Computed values

tetragonal SrZrO3 (I4/mcm), -0.8% uniaxial strain along [001] | DFT-PBE | average transverse strain 0.226 %
w-boron nitride (P63mc), -3% uniaxial strain along [11-20] | DFT-PBEsol | average transverse strain 0.291 %
Ba2ZrTiO6 (P4/mmm), +0.8% uniaxial strain along [001] | DFT-PBEsol | average transverse strain -0.180 %
Cu7AgO4 (R-3m), -3% uniaxial strain along [1-100] | DFT-PBE | average transverse strain 1.452 %
Ga2Cd3O6 (R3m), -1.5% uniaxial strain along [11-20] | DFT-PBEsol | average transverse strain 0.685 %
PdCoMn2 (P4/mmm), +2% uniaxial strain along [001] | DFT-PBEsol | average transverse strain -0.738 %
low-temperature 2H-barium manganite, +1% uniaxial strain along [0001] | DFT-PBEsol | average transverse strain -0.068 %
ordered W0.5Mo0.5Se1.5Te0.5 (P3m1), -1.5% uniaxial strain along [1-100] | rev-vdW-DF2 | average transverse strain 0.298 %
Hg5Se4Te (I-4m2), +1% uniaxial strain along [001] | DFT-PBEsol | average transverse strain -0.412 %
InGaSb2 (P3m1), +2% uniaxial strain along [11-20] | DFT-PBEsol | average transverse strain -0.514 %
SnSi5C6 (P3m1), -1% uniaxial strain along [1-100] | DFT-PBEsol | average transverse strain 0.166 %
SnCd2Ag4Mg (R-3m), -1% uniaxial strain along [0001] | DFT-PBE | average transverse strain 0.269 %